Within DD-PBE0 on HSE06 geometries, a vacancy of Ga next to interstitial H in zinc-blende GaAs (F-43m) (charge -1, spin 1/2, about Cs symmetry, nucleus: As with 4 Ga at 2.45 to 2.47 Å, 4.14 Å from the atom with the most spin, mean of 2 alike) (remark: probably depends on the cell's size; rough, as it's sensitive to the k-mesh) is found to have an arsenic-75 quadrupolar coupling constant CQ of -5.20 MHz.